DFT results

Formula; Symmetry; System; Theory; Remark; E_vac − E_VBM [eV]; lab value
(010)-oriented RbGeF2Cl surface; P21/m, no. 11; t_film = 12.0 Å; r²SCAN; -; 6.14; -
(110)-oriented YTaN2O surface; Pnma, no. 62; t_film = 9.2 Å; GGA-PBEsol; -; 5.37; -
(010)-oriented MgCdSe2 surface; Cm, no. 8; t_film = 4.3 Å; r²SCAN; -; 6.37; -
(100)-oriented B2NP surface; Pmn21, no. 31; t_film = 7.2 Å; r2SCAN+D3(BJ)-ATM; -; 5.88; -
wurtzite CdTe; P63mc; (10-10) surface, 7.9 Å film; GGA-PBEsol; -; 5.28; CdTe (F-43m): ionisation energy 5.72 eV
LiScI4; C2/m, no. 12; two-dimensional crystal, 2-layer; TM; -; 6.20; -
InSiTe3; -; two-dimensional crystal; GGA-PBEsol; -; 5.21; -
(11-20)-oriented CdZn2Se2Te surface; P3m1, no. 156; t_film = 8.4 Å; GGA-PBEsol; -; 5.54; -
(010)-oriented In5N2As2Sb surface; Cm, no. 8; t_film = 8.0 Å; SOGGA; -; 4.72; -
(001)-oriented Cu2HfSSe2 surface; C2/m, no. 12; t_film = 13.3 Å; GGA-PBEsol; -; 4.43; -
HfSHBr; R3m, no. 160; two-dimensional crystal, 1 layer thick; GGA-PBEsol; doubtful; 6.61; -
(001)-oriented MgS2 surface; Pa-3, no. 205; t_film = 12.1 Å; GGA-PBEsol; -; 5.56; -
(100)-oriented BeCdSe2 surface; Pmn21, no. 31; t_film = 5.8 Å; r²SCAN; -; 6.20; -
(100)-oriented In2PAs surface; Pca21, no. 29; t_film = 10.9 Å; r²SCAN; -; 5.17; -
(010)-oriented MgCuInTe3 surface; Cm, no. 8; t_film = 4.4 Å; LDA; -; 5.24; -
(010)-oriented NaLiTe surface; Pnma, no. 62; t_film = 6.8 Å; GAM; -; 4.54; -
CaMnF6; C2/m; (100) surface, 11.7 Å film; GGA-PBEsol; -; 7.99; -
(11-20)-oriented NaLiO2 surface; P63/mmc, no. 194; t_film = 8.2 Å; r2SCAN+D4; -; 3.88; -
LiCaAs; -; (001)-oriented film, ≈8-Å-thick layer; HSE; -; 2.89; -
(110)-oriented CaPtH4 surface; Immm, no. 71; t_film = 12.0 Å; r2SCAN+rVV10+SOC; -; 5.60; -
(010)-oriented Mg2AgInS4 surface; Cm, no. 8; t_film = 8.1 Å; GGA-PBEsol; -; 5.72; -
(010)-oriented SnGe4Te5 surface; Cm, no. 8; t_film = 4.2 Å; rVV10; -; 4.41; -
(100)-oriented Bi2Se2Te surface; Immm, no. 71; t_film = 8.5 Å; HSE12s; -; 5.65; -
(110)-oriented HfTiTe4 surface; Imma, no. 74; t_film = 8.3 Å; HSE; -; 5.31; -